Calculated properties

crystal & symmetry & system & method & remark & result \\
\hline
HgBeO2 & I-42d & - & DD-r2SCANH with spin-orbit coupling & - & excess of the least direct gap over the band gap by DD-r2SCANH 0.30 eV \\
MgNbRhZn & F$\bar{4}$3m, No. 216 & - & r2SCAN & - & net moment 0.00 μB/atom \\
Zr$_{15}$Ni$_{16}$Sn$_{16}$Sb & I$\bar{4}$3m, No. 217 & - & r2SCAN & - & density 7.82 g/cm³; energy above competing phases 31 meV/atom; cohesive energy 5.16 eV/atom; states at Fermi level 0.12 per eV per atom \\
MgPtAl$_{2}$O$_{6}$ & R3, No. 146 & (10$\bar{1}$7) surface & r2SCAN & may be polar & surface energy 1.79 J/m2 \\
Re$_{3}$Pt$_{4}$ & P6$_{3}$/m, No. 176 & - & r2SCAN & - & bulk modulus 327 GPa \\
W$_{2}$Mn$_{4}$Si$_{5}$ & Ibam, No. 72 & - & r2SCAN & - & energy of formation -0.28 eV/atom \\
ZnAl2SnAs4 & I-4 & - & r2SCAN+rVV10 & - & net moment 0.00 μB/atom \\
ordered Ta$_{0.75}$Nb$_{0.25}$ & Fm$\bar{3}$m, No. 225 & - & r2SCAN+rVV10 & - & energy of formation 0.00 eV/atom \\
Cs$_{2}$WNIBr$_{4}$ & I4mm, No. 107 & - & HSE06 & - & net moment 0.00 μB/atom \\
Y$_{7}$Ta$_{9}$O$_{33}$ & Cm, No. 8 & - & HSE06 & - & calculated least direct gap 4.84 eV; density 7.22 g/cm³; energy above competing phases 47 meV/atom \\
Y3NiSi3 & Imm2 & - & r2SCAN & - & volume 20.4 Å³/atom \\
BaZn$_{3}$S$_{4}$ & P3$_{1}$21, No. 152 & (10$\bar{1}$2) surface & r2SCAN+rVV10 & - & surface energy 0.73 J/m2 \\